We ran rev-vdW-DF2 on SnReSe4 (space group #10) and found that its average distance from the Re site to its 6 nearest neighbors is 2.529 Å.
When Al4TeSe5 (space group #5) is calculated with GGA-PBEsol, the volume is 21.4 A^3/atom.
When Y2ZnHfO6 (space group C2/m) is calculated with SevenNet-l3i5+D3(BJ) (machine-learned potential), the Hill-averaged shear modulus G_H is 25.30 GPa, the VRH Young's modulus is 71.41 GPa, the Poisson's ratio (Voigt–Reuss–Hill average) is 0.411, the polycrystalline P-wave velocity is 4.968 km s⁻¹, the aggregate shear-wave velocity V_S is 1.931 km s⁻¹ and the Debye temperature from elastic wave velocities is 279.6 K.
When NaLi2Rh3O6 (space group #148) is calculated with MACE-MPA-0+D3(BJ) (machine-learned potential), the Hill-averaged shear modulus G_H is 43.56 GPa, the VRH Young's modulus is 115.1 GPa, the C11 is 198.2 GPa, the C12 is 84.84 GPa, the C13 is 44.32 GPa and the C33 is 221.9 GPa.
When cubic Laves phase UOs2 is calculated with r2SCAN meta-GGA, the average DOS within approximately ±0.2 eV of the Fermi level is 1.348 states/eV per atom, the degree of spin polarisation around E_F is 46.68 % and the highest spin magnetic moment among all atomic sites is 2.001 μB.
When HfAuGa (space group #189) is calculated with HSE06 hybrid DFT, the wavenumber of the lowest-lying optical phonon at the Brillouin zone centre (negative if imaginary) is 37.23 cm⁻¹.
When Ti3RuCoCu (space group #139) (ordered, space group I4/mmm, 80% unlike pairs) is calculated with GGA-PBEsol, the average DOS within approximately ±0.4 eV of the Fermi level is 0.930 states/eV per atom, the degree of spin polarisation around E_F is 9.41 %, the highest spin magnetic moment among all atomic sites is 0.584 μB and the energy difference ΔE with respect to the P4mm ordered configuration is 9.249 meV/atom.
We ran HSE06 hybrid DFT on B2 CoGa (space group #221) (biaxially strained by +1.5% in the (111) plane, cell otherwise fixed) and found that its computed energy gap is 0.00 eV.
When Fe5Pt4Mn (space group P4/mmm) is calculated with GGA-PBEsol (remark: without LO-TO splitting), the maximum zone-center phonon frequency (no LO-TO splitting) is 313 cm⁻¹.
When Mn2FeAs (space group F-43m) (-1% uniaxial strain along [111]) is calculated with SevenNet-0 (machine-learned potential), the strain-induced change in total energy is 0.493 meV/atom and the uniaxial normal stress (compression negative) is -1.385 GPa.
When Sr2GeO2Te2 (space group #12) (under 1.5 GPa pressure) is calculated with GGA-PBEsol, the computed direct gap E_g,dir is 0.664 eV.
When Ba2SrCaSe3S (space group #12) (ordered, space group C2/m, 50% unlike pairs) is calculated with GGA-PBEsol, the volume is 30.4 A^3/atom.
We ran r2SCAN meta-GGA on Y4PdPtN4 (space group Cmmm) and found that its volumetric mass density is 7.863 g/cm³, its mean distance to the closest neighbouring atom is 2.182 Å, its lattice constant a is 4.859 Å, its unit-cell edge length b is 12.76 Å, its unit cell dimension c is 4.859 Å and its average distance from the Y site to its 5 nearest neighbors is 2.406 Å.
We ran GGA-PBEsol on NbMo2O8 (space group #12) and found that its volumetric mass density is 3.852 g/cm³, its mean distance to the closest neighbouring atom is 1.808 Å, its lattice constant a is 9.370 Å, its unit-cell edge length b is 5.887 Å, its unit cell dimension c is 6.562 Å and its β angle of the conventional unit cell is 100.6 degrees.
We ran r2SCAN meta-GGA on In2Sb2Al3As7 (space group #160) and found that its average DOS within approximately ±0.4 eV of the Fermi level is 0.297 states/eV per atom.
We ran MS-B86bl on MgHgZnTe3 (space group #44) ([010]–[001] shear strain: +5.4%) and found that its hole eff. mass (directional harmonic avg.) is 0.220 m₀.
We ran r²SCAN-L on MgCd3Se3Te (space group #38) (constrained to the MgZn3Se3Te lattice) (remark: doubtful: a control may not isolate what it is meant to, or may not be quite as described) and found that its effective mass of electrons is 0.15 m₀.
When MoAsP (space group #29) (biaxially strained by +2% in the (001) plane, cell otherwise fixed) is calculated with GGA-PBEsol, the average DOS within approximately ±0.4 eV of the Fermi level is 0.271 states/eV per atom, the strain-induced change in total energy is 15.47 meV/atom and the average of the two in-plane principal stresses (tension taken as positive) is 7.604 GPa.
We ran HSE06 hybrid DFT on TiRh2Al5 (space group #10) and found that its Debye temperature from elastic wave velocities is 480.4 K.
We ran r2SCAN meta-GGA on Ba2LaRuO6 (space group #2) and found that its formation energy from the elements is -2.71 eV atom⁻¹.
When t-HfO2 (uniaxial [110] strain of +0.8%) is calculated with PET-OMat-S (machine-learned potential), the strain-induced change in total energy is 0.944 meV/atom and the uniaxial normal stress (compression negative) is 3.356 GPa.
We ran r2SCAN meta-GGA on AgLi8 (space group #139) and found that its average DOS within approximately ±0.2 eV of the Fermi level is 0.429 states/eV per atom.
When YTi2Ge4 (space group Immm) is calculated with r2SCAN meta-GGA, the average DOS within approximately ±0.2 eV of the Fermi level is 0.477 states/eV per atom.
We ran DD-RSH-CAM on Al2SSe2 (space group #9) (uniaxial [001] strain of +0.5%) and found that its computed direct gap E_g,dir is 4.177 eV.